Hf3PtS8 in P2/m, no. 10 was studied in HSE06+D3(BJ), where its computed smallest direct gap equals 1.999 eV and its hole mass (harmonic mean over directions) equals 0.557 m_e. The (010) surface of Ba2SrSn2Sb4 in C2/m (8.0 Å film) was studied in GGA-PBEsol, where its density of states within about 0.2 eV of the Fermi level equals 0.274 states/eV per atom. A neutral Zr vacancy in YZrZn4 in F-43m (24-atom cell, from the pure elements) was studied in DFT-LDA (remark: doubtful: it includes the strain energy of another functional's geometry), where its formation energy equals 1.03 eV. Te replacing Se (Te_Se) in CsCo2Se2 in I4/mmm, no. 139 (1 in 10) was studied in BEEF-vdW, where its density of states within about 0.4 eV of the Fermi level equals 0.828 states/eV per atom, its spin polarisation near the Fermi level equals 23.99 %, its net spin moment of the cell equals 9.35 μB and its largest spin moment on one atom equals 0.842 μB.